Simulation summary

Cs2KSbBr6 (Fm-3m), (210) surface | r2SCAN+rVV10 (remark: perhaps lowered by a distortion) | surface energy: 0.22 J/m²
NiTeO4 (101) (P21/c), atoms: as cut | HSE06, as a correction to r2SCAN+U+rVV10 | ionisation energy by HSE06: 8.53 eV | electron affinity by HSE06: 5.83 eV
Y2Cu2Zn (112) (Immm) | r2SCAN+rVV10 | surface energy: 1.37 J/m²
Sc2Se5O13 (P-1) | DFT (r2SCAN) | net magnetic moment: 0.00 μB per atom
AuIn3O6 (P-1) | hybrid DFT (HSE06) | net magnetic moment: 0.00 μB per atom
Mg3V2O8 (Cmce) | DFT (r2SCAN) | formation energy: -2.84 eV per atom
Ti3WC4 (I4/mmm) | DFT (r2SCAN) (remark: 100% if the elements aren't told apart) | share of the equilibrium shape on its main form of face: 67 %
Zr2Se2S (C2/m) | DFT (r2SCAN) | shear modulus: 44 GPa | Young's modulus: 111 GPa
Hg2GeSe4 (I-4), gap: HSE06, wavelength: 589, thickness: 500 | r2SCAN+rVV10 | calculated Kane energy of the transition across the least direct gap: 5.39 eV
AgZnInTe3 (C2221) | DFT (r2SCAN) | volume: 32.1 Å³ per atom
Cu7AuP16 (P1) | DFT (r2SCAN) | electronic permittivity by r2SCAN: 14.95
SrGa2As2 (P2/m) | r2SCAN+rVV10 | calculated band gap: 0.59 eV
Ba2HfO4 (I4/mmm) | DFT (r2SCAN) | depth of the self-trapped hole's level: 1.42 eV | hole self-trapping energy: 0.452 eV
PbSnTeSe (R3m) | HSEsol | volume: 29.7 Å³ per atom
Ni8Ge (I4/mmm) | DFT (r2SCAN) | bulk modulus: 212 GPa
Th5Ge4Se (Immm) | r2SCAN+rVV10 | net magnetic moment: 0.00 μB per atom
Sr16MnV7O32 (Pmmm) | r2SCAN+U | formation energy: -2.98 eV per atom
ordered Mg0.25Cd0.75Se (P-43m) | r2SCAN+rVV10 | shear modulus: 15 GPa | Young's modulus: 41 GPa
Ag8IrV7F48 (P-1) | DFT (r2SCAN) | shear modulus: 8 GPa | Young's modulus: 20 GPa
6H-Ba3InRu2O9 | DFT (r2SCAN) | largest atomic moment: 1.37 μB | magnetisation: 0.00 T | lead of parallel spins over the best other order: -10 meV per magnetic atom
Ga4Bi3As (P-43m), (211) surface | r2SCAN+rVV10 | surface energy: 0.67 J/m²
Pd8Pt7RuF48 (R-3) | r2SCAN0 (remark: the magnetic order is undecided) | largest atomic moment: 1.52 μB | magnetisation: 0.25 T
Co5Al6 (Immm), (011) surface, no spin | DFT (PBEsol) | work function: 4.08 eV
ordered Mg0.25Zn0.75Te (P-43m) | r2SCAN+rVV10 | density: 5.15 g/cm³ | energy above competing phases: 17 meV/atom | cohesive energy: 2.73 eV/atom
Ba6La2Al4O15 (Cc) | a fit to the RPA's screening (on r2SCAN's bands) | inverse range of the screening: 1.37 Å⁻¹
Sr2Rh3Zn (R-3m), (10-11) surface, slab: large | DFT (r2SCAN) | adsorption energy of S by r2SCAN: -2.845 eV
Ag13In2 (P-1) | DFT (r2SCAN) | shear modulus: 26 GPa | Young's modulus: 73 GPa
SrBe3O4 (P-62c) | hybrid DFT (HSE06) | calculated least direct gap: 5.73 eV
NiAs-type RhBi (P63/mmc) | r2SCAN+rVV10 | bulk modulus: 135 GPa
Mg2CdS3 (Fdd2) | the study of doping limits (r2SCAN, against HSE06's band edges) | n-type doping limit below the conduction-band bottom: -0.23 eV | p-type doping limit above the valence-band top: 0.39 eV
CoGa7Si8O28 (10-1) (P1) | DFT (r2SCAN) (remark: may be polar) | surface energy: 1.30 J/m²
Nd2RhGe3 (Pmm2) | r2SCAN+rVV10 | formation energy: -0.89 eV per atom